| formula | case | method | remark | avg. bond length (stretching bonds) [Å] | Cartesian interatomic force constant along the bond [eV/Å²] |
|---|---|---|---|---|---|
| a-SiO2 with 4.1 surface OH sites per nm² | band of the C-H stretch of CH3 bonded to C (one mode per cell) at the reacting site before the step (O)2Hf(NEtMe)2* + H2O → (O)2Hf(NEtMe)(OH)* + HNEtMe (earlier: Hf(NEtMe)4 binds at O-H and loses NEtMe as HNEtMe, then the grafted group loses NEtMe as HNEtMe to another O-H), slab model with a cell area of 1.5 nm² | r2SCAN+rVV10 | one small patch, and a learned potential made the glass | 1.095 | 29.6 |